First-principles data

1. monoclinic InScGe2O7 (space group C2): HSE06 mean distance from the In site to its 6 nearest neighbours 2.190 Å
2. InCuSnS3 (space group P21/m): PBEsol mean distance from the In site to its 6 nearest neighbours 2.661 Å
3. monoclinic GeInF5 (space group C2/c): r²SCAN mean distance from the In site to its 6 nearest neighbours 2.088 Å
4. monoclinic ordered In2S2Te0.5Se0.5 (space group C2/m): HSE06 mean distance from the In site to its 6 nearest neighbours 2.711 Å
5. monoclinic LuInNb2O8 (space group Cm): HSE06 mean distance from the In site to its 6 nearest neighbours 2.186 Å
6. monoclinic In2S3 (space group C2/m): r²SCAN mean distance from the In site to its 6 nearest neighbours 2.648 Å
7. monoclinic In2GeTe4 (space group C2/m): PBEsol mean distance from the In site to its 6 nearest neighbours 3.007 Å
8. Sn2In2Te5 (space group Cm): r²SCAN mean distance from the In site to its 6 nearest neighbours 3.056 Å
9. InTaO4 (space group C2/m): r²SCAN mean distance from the In site to its 6 nearest neighbours 2.178 Å
10. monoclinic ordered In2S0.5Se2.5 (space group C2/m): r²SCAN mean distance from the In site to its 6 nearest neighbours 2.757 Å
11. monoclinic CaIn2O4 (space group P21/m): r²SCAN mean distance from the In site to its 6 nearest neighbours 2.186 Å